{"compound": "t-phase Hf0.5Zr0.5O2 (space group P42/nmc) with 9.38 cation% La and 9.38 cation% P", "system": "relaxed lattice parameters and positions (zero stress), one Hf13Zr13La3P3O64 SQS, no configurational averaging", "method": "r2SCAN", "remark": "not checked against measurements; the tetragonal cell is distorted, and is tetragonal only on average", "shortest edge length of the pseudo-cubic unit cell [Å]": 5.163, "length of the middle pseudocubic axis [Å]": 5.163, "maximum pseudocubic lattice parameter [Å]": 5.236}
{"compound": "reaction in which H2SO5 oxidizes the Si-Si bond of the silicon model cluster Si(SiH3)3-SiH3 in water", "system": "3 additional explicit water molecules, 1 M preassociated etchant, single-step oxidation", "method": "ωB97M-V/SMD//B3LYP-D4", "remark": "this method missed its lab check", "free energy of activation ΔG_act (25 °C, max. rise from reactants or any prior minimum) [kJ/mol]": 132.6, "log10 of the per-bond transition state theory rate in s⁻¹ at 25 °C with 1 M preformed etchant complex": -10.4}
{"compound": "H/Si(100)-(2×1) at 1 ML coverage (one H on each dimerized Si)", "system": "band of the C-C stretch of CH3 bonded to C (mixed with the C-C stretch of CH bonded to two C; the higher in wavenumber of 2 such; 2 modes per cell) at the reacting site after the step Si-H* + Ir(acac)3 → Si-Ir(acac)2* + Hacac, cell area 1.2 nm²", "method": "r2SCAN+rVV10", "remark": "the product may have lower forms", "intensity-weighted mean harmonic frequency [cm⁻¹]": 1291, "harmonic frequency ω of the deuterated analog (D for H) [cm⁻¹]": 1309}
{"compound": "amorphous In-Zn mixed oxide with a molar In-to-Zn ratio of 1:2", "system": "In atom (bonded to 5 O; to 6 O without the defect; 3.31 Å from the defect) at an O vacancy (charge +2; the missing O was bonded to 4 Zn; nearest metals Zn at 2.0 Å, Zn at 2.4 Å, Zn at 2.8 Å, Zn at 2.8 Å and Zn at 3.1 Å)", "method": "LAK on r2SCAN geometries", "remark": "such values missed their lab check, which had only other elements; a learned potential made the glass; includes a lasting rearrangement of the glass; the sign means little, as η is near 1", "¹¹⁵In C_Q [MHz]": -231}
{"compound": "O vacancy with added F near the amorphous HfO2/amorphous Al2O3 interface", "system": "in the amorphous Al2O3, 0.1 Å away from interface 1", "method": "HSE06", "remark": "one site in one model; a nearby site is lower; a lower state of another sort isn't counted; includes a wider rearrangement of the stack; not checked against measurements", "E_bind of F (isolated-atom reference, positive = stable against loss of the atom), same charge +1 with and without the atom [eV]": 7.10}
{"compound": "a-SiO2 with 2.1 OSiMe3 nm⁻² and 2.1 OH nm⁻²", "system": "recoil ejection of OH from the surface, whole OH group kicked along the outward surface normal, 1 O–Si bond to the surface, group's O atom 4.09 Å below the topmost atom, 1.45 nm² cell, 0 K", "method": "PBEsol on r2SCAN geometries", "remark": "not checked against measurements; a learned potential made the glass", "energy cost of removing a neutral OH group with both fragment and surface held rigid [eV]": 6.37}
{"compound": "H in place of one Si atom 2.7 Å below the Si-terminated IrSi(011) surface", "system": "axes b < a < c", "method": "RPBE on rescaled rev-vdW-DF2 geometries", "remark": "the same calculation in rev-vdW-DF2 missed its lab check on pure metals", "E_f(H_Si) with μ_H = ½ E(H2, g) and μ_Si from bulk Si [eV]": 2.86}
{"compound": "zinc-blende ZnSe", "system": "As dopant on a Se site, N↑ − N↓ equivalent to 0 μB at q = +1 and 1 μB at q = 0", "method": "HSE06", "remark": "one vibration describes it poorly; from an extrapolated curve; such barriers missed their lab check, and real ones can be far lower", "classical h⁺ capture barrier (CCD curve crossing, q_initial = 0) [eV]": 0.18}
{"compound": "CO adsorbed on bare amorphous Al2O3", "system": "coverage 0.90 per nm², intact", "method": "r2SCAN+rVV10", "remark": "one small patch, and a learned potential made the glass", "Bader charge on the adsorbate (net, positive for electron loss) [e]": -0.06, "VL shift upon adsorption [eV]": -0.53}
{"compound": "hydroxylated β-Ga2O3(010) with surface densities of 5.8 nm⁻² terminal OH and 5.8 nm⁻² bridging OH", "system": "etch step *Ga + *OH + HBr(g) → *Ga-Br + H2O(g) (HBr turning OH into H2O), 1.37 nm² surface cell", "method": "HSE06-D3(BJ)//r2SCAN+rVV10", "remark": "not checked against measurements", "E_ads of the reactant (negative if bound) [eV]": -0.40, "reaction energy ΔE_r (free reactants → free products) [eV]": -0.21, "energy of the separated products relative to the separated reactants for the best site found [eV]": -0.87, "E(adsorbed products) − E(separated reactants) [eV]": -1.47}
{"compound": "Ge", "space_group": "Fd-3m", "system": "In on Ge's site at the 30° Shockley partial, Burgers vector 1/6⟨112⟩, line along ⟨110⟩, glide plane (111), core structure: glide set, with its core atoms paired along the line, one defect per 16.1 Å of line", "method": "r2SCAN", "remark": "this method missed its lab check in Si", "defect–dislocation interaction energy, attraction counted as positive, Fermi energy 0.09 eV above the valence band edge [eV]": 0.42, "defect–dislocation interaction energy, attraction counted as positive, Fermi energy 0.23 eV above the valence band edge [eV]": 0.42}
{"compound": "gaseous GeMe3(O2CH)", "system": "name: (formato)trimethylgermane", "method": "binary-encounter-Bethe (BEB) theory on G0W0 levels//ωB97X-D3(BJ)", "remark": "not checked against measurements", "total electron-impact ionization cross section at 12 eV [Å²]": 0.331, "total electron-impact ionization cross section at 15 eV [Å²]": 1.76, "total electron-impact ionization cross section at 20 eV [Å²]": 5.74, "total electron-impact ionization cross section at 30 eV [Å²]": 11.7, "total electron-impact ionization cross section at 50 eV [Å²]": 16.7, "total electron-impact ionization cross section at 70 eV [Å²]": 17.9}
{"compound": "cubic aluminum", "space_group": "Fm-3m", "system": "V solute substituting for Al at the 60° dislocation with Burgers vector 1/2⟨110⟩, b = 1/2⟨110⟩, line direction ⟨110⟩, slip plane (111), defect spacing of 8.5 Å along the line", "method": "PBEsol", "nearest-neighbor distance of V at the dislocation core [Å]": 2.64, "Löwdin charge on V at the dislocation core [e]": 0.45, "separation between the most favourable binding site and the centre of the dislocation core [Å]": 1.0, "excess Voronoi volume of the lowest-energy site, evaluated in the undecorated dislocation core [%]": -1.8}
{"compound": "cubic scandium trialuminide", "space_group": "Pm-3m", "system": "unsupported (111) film with a thickness of 0.71 nm, made, 3-atomic-layer slab, ordered N adsorption on the top side at a coverage of 3.5 × 10¹⁴ atoms/cm², conduction along [1-21] at 300 K", "method": "RPBE on rescaled r2SCAN geometries", "remark": "not checked against measurements; for the clean film: very sensitive to the Fermi level", "ballistic conductance relative to the clean film along the same crystal direction": 1.53}
{"compound": "amorphous InGaZnO4 (cooled at 270 K/ps)", "system": "O atom (bonded to 1 In, 2 Ga and 1 Zn; 3.34 Å from the defect) at an O vacancy with one H 2.7 Å away (charge -1; as H on metal; the missing O was bonded to 1 In, 1 Ga and 1 Zn; the metals nearest to the vacant site are In at 1.3 Å, Ga at 1.6 Å, Zn at 2.7 Å, In at 3.1 Å and Ga at 3.4 Å)", "method": "LAK on r2SCAN geometries", "remark": "such values missed their lab check; a learned potential made the glass; metals trap two of the electrons, and in HSE06 such forms are almost never as stable as charge +1", "electric quadrupole coupling constant C_Q of the O-17 nucleus [MHz]": -1.50}
{"compound": "cubic palladium", "space_group": "Fm-3m", "system": "He at an interstitial site, alternative low-energy site, He coordinated by 4 Pd, 1.61 Å from the nearest ideal Pd position", "method": "RPBE on rescaled r2SCAN geometries", "remark": "not checked against measurements; run without spin, though r2SCAN would give the crystal moments", "energy relative to the most stable r2SCAN site (He with 6 Pd neighbors) excluding zero-point energy [eV]": 0.12}
{"compound": "orthorhombic hafnium oxide", "space_group": "Pca2_1", "system": "W dopant on a Hf site, charge 0, spin 1, about C1 symmetry, nucleus: O with 1 W at 2.09 Å and 3 Hf at 2.13 to 2.25 Å, 2.09 Å from the atom with the most spin", "method": "HSE06", "remark": "the electron may be partly the host's own", "¹⁷O isotropic hyperfine coupling constant [MHz]": 0.98, "anisotropic ¹⁷O hyperfine coupling constant b (A∥ = a + 2b) [MHz]": 2.60, "quadrupolar coupling constant χ of oxygen-17 [MHz]": -2.65, "asymmetry of the EFG tensor": 0.40, "integrated spin magnetization in the atom's Voronoi volume [electrons]": 0.057, "N_p↑ − N_p↓ in the atom's PAW sphere [electrons]": 0.013}
{"compound": "hexagonal pentatitanium trisilicide", "space_group": "P6_3/mcm", "system": "Zr diffusion via vacancies, substituting for Ti, as a complex with a vacant Ti site", "method": "PBEsol on r2SCAN geometries", "remark": "the same calculation in r2SCAN missed its lab check; a structure wasn't relaxed in its final electronic state", "Q at fixed vacancy concentration [eV]": 2.88}
{"compound": "Si(NH2)2(OH)-NHSiH3 + HF reaction in water (Si–N bond breaking, silicon nitride cluster model)", "system": "1 M etchant, 2 more waters treated explicitly, associative channel, distinct from the lowest-lying path found", "method": "LC-ωPBE-D3(BJ)/SMD//B3LYP-D4", "remark": "this method missed its lab check; ωB97M-V's Si-N barriers are far below those from measured etch rates", "free energy of activation ΔG_act (25 °C, max. rise from reactants or any prior minimum) [kJ/mol]": 66.9}
{"compound": "non-crystalline Hf2Si2O5N2", "system": "reaction Si-O + HBr → Si-Br + H-O of one molecule with one Si-O bond, for a typical Si–O bond of 1.68 Å, with 2 O and 2 N neighbors on the attacked Si and 1 Si and 2 Hf on the leaving O, whose other bonds make angles of 92° and 127° with this bond", "method": "r2SCAN on r2SCAN+rVV10 geometries", "remark": "the same calculation in r2SCAN+rVV10 missed its lab check on reaction energies; a learned potential made the glass; other bonds change too; the search is unsure in glasses with a metal; the molecule falls apart with no barrier; the attacked bond doesn't fully break", "reaction energy relative to the gas-phase molecule and the pristine glass (negative = exothermic) [eV]": 1.32}
{"compound": "hydroxylated anatase TiO2(001), with 4.7 terminal OH per nm²", "system": "band of the Ti-O stretch of OH bonded to Ti (mixed with the bend of OH bonded to Ti; torsion of OH bonded to Ti; the higher in wavenumber of 2 such; 4 modes per cell), cell area 1.3 nm²", "method": "PBEsol", "remark": "the real surface's full reconstruction is left out", "bond length averaged over the stretching bonds [Å]": 1.772}
{"compound": "a-InGaZnO (In:Ga:Zn = 1:4:1)", "system": "In atom (bonded to 5 O; 3.86 Å from the defect) at an O vacancy (charge +2; the missing O was bonded to 1 In and 2 Ga; nearest metals In at 1.8 Å, Ga at 2.2 Å, Ga at 2.5 Å, In at 3.2 Å and Ga at 3.5 Å)", "method": "r2SCAN", "remark": "not checked against measurements; a learned potential made the glass; includes a lasting rearrangement of the glass; without the cell's charged background, about 0.2 eV higher per unit of positive charge; with the core hole its sign may differ", "In 1s binding energy shift in the initial-state approximation, relative to the In mean in the pristine film [eV]": 0.40, "initial-state contribution to the In 1s binding energy shift, referenced to the same atom with no defect present [eV]": 0.22}
{"compound": "zinc-blende gallium arsenide", "space_group": "F-43m", "system": "Ta at an interstitial site, charge +1, spin 1, about C3v symmetry, nucleus: As with 4 Ga at 2.47 to 2.55 Å and 1 Ta at 2.83 Å, 2.83 Å from the atom with the most spin, mean of 3 alike", "method": "r2SCAN on HSE06 geometries", "quadrupole coupling constant e²qQ/h of ⁷⁵As [MHz]": 17.2, "integrated spin magnetization in the atom's Voronoi volume [electrons]": 0.097}
{"compound": "bare Ru(0001)", "system": "band of the antisymmetric W-F stretch of F bonded to Ru and W (the higher in wavenumber of 2 such; one mode per cell) at the reacting site after the step WF6 → WF5* + F*, 1.0 nm² cell", "method": "PBEsol", "remark": "the product may have lower forms", "bond length averaged over the stretching bonds [Å]": 1.983}